compound & symmetry & functional & conduction-band effective mass [m_e] \\
\hline
Zn$_3$InAlTe$_6$ & R3, rhombohedral & DFT-HSE06 & 0.20 \\